First-principles data

r²SCAN predicts that CdNiIO6 (space group P-31c) has an E_f of -0.8 eV atom⁻¹. r2SCAN+rVV10 predicts that LiAlS3O6Cl4 (space group Pnma) has an E above hull of 90 meV per atom, a cohesive energy of the solid of 3.92 eV atom⁻¹ and a mass per unit volume of 2.07 g cm⁻³. r2SCAN+rVV10 gives BaYAgTe2Se (space group C2/m) an energy spacing of the two uppermost valence bands of 0.12 eV. r²SCAN gives Y5S6 (space group C2/m) an ε2 at 3 eV excluding the intraband (Drude) term of 0.61 and an ε2 at 5 eV excluding the intraband (Drude) term of 4.7. r²SCAN gives Mo3Fe3C (space group Fd-3m) an elastic stiffness constant C11 of 399 GPa, an elastic stiffness constant C12 of 142 GPa and an elastic stiffness constant C44 of 104 GPa. r²SCAN gives Zr3TaN4 (space group R-3m) a mean Bader atomic volume of zirconium of 11.4 Å³, a mean Bader atomic volume of tantalum of 11.3 Å³ and a mean Bader atomic volume of nitrogen of 11.9 Å³. r2SCAN+rVV10 predicts that K3LaY2Te6 (space group C2/m) has an electron mass parallel to the b-axis of 0.48 mₑ, an electron effective mass along a of 0.48 mₑ and an electron effective mass perpendicular to the ab plane of 0.72 mₑ. r²SCAN predicts that Na5Ho4Si4O16F (space group I-4) has a mean Bader atomic volume of sodium of 8.4 Å³, a mean Bader atomic volume of holmium of 12.4 Å³, a mean Bader atomic volume of silicon of 2.7 Å³, a mean Bader atomic volume of oxygen of 15.1 Å³ and a mean Bader atomic volume of fluorine of 11.4 Å³. r²SCAN gives Zr4SnC2 (space group Cmcm) a mean Bader atomic volume of zirconium of 14.9 Å³, a mean Bader atomic volume of tin of 30.0 Å³ and a mean Bader atomic volume of carbon of 16.0 Å³. r²SCAN gives Ni3Pt4Al (space group I4/mmm) a plasma frequency ωp of 4.59 eV, a √⟨v_F²⟩ of 3.74 ×10⁵ m/s, a ρλ of 10.7 ×10⁻¹⁶ Ω m², a minimum plasma frequency of 3.99 eV, a highest plasma frequency ωp in any direction of 4.87 eV and an electrical resistivity times electron mean free path (ρ·λ) for transport along the best axis of 9.33 ×10⁻¹⁶ Ω m². r²SCAN gives Y2RhSi3 (space group P6_3/mmc) an EFG Vzz (Rh) of 10.7 ×10²¹ V/m², an asymmetry parameter of the electric field gradient at Rh of 0.00, an EFG Vzz (Si) of -2.01 ×10²¹ V/m² and an asymmetry parameter of the electric field gradient at Si of 0.39. HSE predicts that C9H8Br2O (space group P2_1/c) has a calculated energy gap of 4.8 eV. r2SCAN shifted to the HSE06 gap predicts that Li3SmY2S6 (space group C2/m) (remark: 4f levels left out) has an optical absorption edge at 1 μm⁻¹ (direct transitions only) of 3.81 eV, a calculated energy difference ΔE (absorption onset minus band gap) of 0.98 eV, an optical absorption edge at 10 μm⁻¹ (direct transitions only) of 3.88 eV, a direct absorption coefficient at 589 nm of 0.00 per μm and a theoretical maximum power conversion efficiency of a 0.5 μm thick solar cell from direct absorption of 0.2 %. r2SCAN+rVV10 gives SnVS3 (space group Pnma) a shear modulus μ of 22.7 GPa, an elastic modulus of 57.3 GPa, a Poisson ratio of 0.26, a mass per unit volume of 4.38 g cm⁻³, a bulk modulus of 39.2 GPa and a universal anisotropy index (5G_V/GR + KV/KR − 6) of 1.1. r2SCAN+rVV10 predicts that AuCH5SBr3 (space group P1) has a mean Bader atomic volume of gold of 23.1 Å³, a mean Bader atomic volume of carbon of 10.6 Å³, a mean Bader atomic volume of hydrogen of 5.5 Å³, a mean Bader atomic volume of sulfur of 21.0 Å³ and a mean Bader atomic volume of bromine of 33.4 Å³. r²SCAN gives Mg4Rh2In3 (space group C2/m) a reflectance at a wavelength of 450 nm of 47 %, a reflectance at a wavelength of 550 nm of 50 %, a reflectance at a wavelength of 633 nm of 55 % and a reflectance at a wavelength of 650 nm of 56 %. r2SCAN+rVV10 predicts that Cu3GaTe4 (space group R3m) has a copper 3d occupation number per atom of 9.7, an occupied Cu 3d band centre relative to EF of -2.65 eV, a gallium 4s occupation number per atom of 1.2, an occupied Ga 4s band centre relative to EF of -7.35 eV, a gallium 4p occupation number per atom of 1.9 and a tellurium 5s occupation number per atom of 1.8. r²SCAN gives Rh2PtAl (space group Cmmm) a L* of 85, a CIE 1976 a* coordinate of 0.00, a colour coordinate b* of 7 and a C* (CIELAB color) of 7. r²SCAN predicts that TlRu(HF2)F4 (space group P1) has an EFG Vzz (Tl) of 5.65 ×10²¹ V/m², an asymmetry parameter of the electric field gradient at Tl of 0.23, an EFG Vzz (Ru) of -15.3 ×10²¹ V/m², an asymmetry parameter of the electric field gradient at Ru of 0.74, a Ru NQCC (absolute value) of 171 MHz and a highest-frequency Ru NQR line of 47.2 MHz. r²SCAN predicts that CeY3S6 (space group P21/m) has a magnetization M of 0.0 μB per atom. r2SCAN+rVV10 predicts that Sr4As3 (space group Pbam) has an elastic stiffness constant C44 of 25.3 GPa, an elastic stiffness constant C55 of 26.6 GPa and an elastic stiffness constant C66 of 26.9 GPa. r²SCAN predicts that La2PtZn3Ga4 (space group P-4m2) has an ε2 at 0.5 eV excluding the intraband (Drude) term of 72, an ε2 at 0.75 eV excluding the intraband (Drude) term of 39, an ε2 at 1 eV excluding the intraband (Drude) term of 29, an ε2 at 1.25 eV excluding the intraband (Drude) term of 21, an ε2 at 1.5 eV excluding the intraband (Drude) term of 27 and an ε2 at 2 eV excluding the intraband (Drude) term of 21. r2SCAN+rVV10 shifted to the HSE06 gap gives ZnF2·4H2O (space group Pca2_1) a static refractive index n(0) of 1.45, a high-frequency dielectric constant of 2.11, a real refractive index (589 nm) of 1.46, a long-wavelength Δn of 0.019, a Δn(589 nm) of 0.019 and an Abbe value of 95. In experiments on ZnF2(H2O)4 (phase not stated), the refractive index is 1.46 (at 589 nm, least principal value). r²SCAN gives Sc4WRu5 (space group P4/mmm) a mean net atomic charge of Sc from Bader analysis of 1.49 e, a mean net atomic charge of W from Bader analysis of 0.77 e and a mean net atomic charge of Ru from Bader analysis of -1.34 e. r2SCAN+rVV10 shifted to the HSE06 gap gives Ba2NpSe2S2 (space group I4/mmm) a static refractive index n(0) of 2.42, a high-frequency dielectric constant of 5.84, a real refractive index (589 nm) of 2.71, a long-wavelength Δn of 0.048, a Δn(589 nm) of 0.105 and an optical absorption edge at 1 μm⁻¹ (direct transitions only) of 2.29 eV. r2SCAN+U predicts that Tb2ZnMnO6 (space group P2_1/c) has a mean net atomic charge of Tb from Bader analysis of 2.20 e, a mean net atomic charge of Zn from Bader analysis of 1.37 e, a mean net atomic charge of Mn from Bader analysis of 1.98 e and a mean net atomic charge of O from Bader analysis of -1.29 e. r²SCAN gives La3Pt7Ga4 (space group C2/m) a product of resistivity and electron mean free path along the least favourable axis of 34.7 ×10⁻¹⁶ Ω m². r²SCAN predicts that Mg2Rh12P7 (space group P-6) has an ε2 at 0.5 eV excluding the intraband (Drude) term of 51, an ε2 at 0.75 eV excluding the intraband (Drude) term of 41, an ε2 at 1 eV excluding the intraband (Drude) term of 31, an ε2 at 1.25 eV excluding the intraband (Drude) term of 24, an ε2 at 1.5 eV excluding the intraband (Drude) term of 23 and an ε2 at 2 eV excluding the intraband (Drude) term of 20. r2SCAN+rVV10 gives AgGaSnS4 (space group I-4) a density of states effective mass for electrons of 0.26 mₑ, a 300 K effective density of conduction-band states NC of 3.3e+18 per cm³, a splitting between the lowest and second-lowest conduction bands of 1.58 eV, a hole effective mass mh* of 2.1 mₑ, a hole density-of-states effective mass of 9.3 mₑ and a hole effective density of states (Nv) at 300 K of 7.1e+20 per cm³. r²SCAN predicts that VRh8Pt2 (space group P-1) has a plasma frequency ωp of 4.30 eV, a √⟨v_F²⟩ of 2.81 ×10⁵ m/s, a ρλ of 8.25 ×10⁻¹⁶ Ω m², a minimum plasma frequency of 4.07 eV, a highest plasma frequency ωp in any direction of 4.43 eV and an electrical resistivity times electron mean free path (ρ·λ) for transport along the best axis of 7.81 ×10⁻¹⁶ Ω m². r²SCAN gives ScIr5Al4 (space group P4/mmm) a Fermi-level DOS projected onto Sc 3d orbitals (per eV per Sc atom) of 0.46, a Fermi-level DOS projected onto Ir 5d orbitals (per eV per Ir atom) of 0.33 and a Fermi-level DOS projected onto Al 3p orbitals (per eV per Al atom) of 0.097. r2SCAN+rVV10 predicts that Y6CoBr10 (space group P-1) has a bulk/shear modulus ratio of 1.56, a vl of 3.12 km s⁻¹, a transverse acoustic velocity of 1.83 km s⁻¹, a Debye sound velocity vD of 2.03 km s⁻¹, a characteristic Debye temperature Θ of 194 K and a minimum lattice thermal conductivity κ_min of 0.39 W/(m·K).